Calculated properties

## Zn2Si2As3P (Fmm2)
DFT (r2SCAN) results
magnetic moment: 0.00 μB per atom

## BaAu2Bi2 (Cmmm)
DFT-PBE results
density: 10.70 g/cm³
energy above competing phases: 125 meV/atom
cohesive energy: 3.02 eV/atom
states at Fermi level: 0.49 per eV per atom

## LuPdIn (P-62m)
DFT (r2SCAN) results
width of the hyperbolic range of photon energy: 0.00 eV
chroma C*: 2
lightness L*: 77
redness a*: -1
yellowness b*: 2
least plasma energy over polarisations: 3.31 eV

## La3Th2Sn3C (P63/mcm)
r2SCAN+rVV10 results
volume: 29.0 Å³ per atom

## Sr2CaCl6 (P-62m)
DFT (r2SCAN) results
magnetic moment: 0.00 μB per atom

## RbSbSe2 (P-1)
r2SCAN+rVV10 results
volume: 35.1 Å³ per atom

## GaAlSe2 (R3m)
r2SCAN+rVV10 with independent particles and HSE06's gap, where absorption reaches 1 per μm results
remark: by direct transitions alone, 0.70 eV above the indirect gap
photon energy at which absorption reaches 1 per μm: 2.55 eV

## Na2InSn (Pmmm)
DFT-PBEsol results
formation energy: -0.14 eV per atom

## Ba3Mn2Cd4Sb6 (C2/m), transition: Néel
r2SCAN+rVV10 fit to orders results
mean-field Néel temperature by the fit to orders: 464 K
Curie-Weiss temperature by the fit to orders: -698 K
magnon bandwidth by the fit to orders: 36 meV
magnon speed by the fit to orders: 16.5 km/s

## Rb2WCl6 (I4/mmm)
DFT (LDA) results
depth of absorption at 30.4 nm by TDDFT: 50.1 nm
depth of absorption at 58.4 nm by TDDFT: 8.1 nm
reflectance at 30.4 nm by TDDFT: 0.35 %
reflectance at 58.4 nm by TDDFT: 12.3 %
depth of absorption at 30.4 nm over that at 58.4 nm: 6.2

## Li2Cu2ZrS4 (C2/m)
DFT (r2SCAN) results
remark: without LO-TO splitting
highest zone-center phonon: 341 cm⁻¹

## Li2MgHfO4 (Imm2)
DFT (r2SCAN) results
magnetic moment: 0.00 μB per atom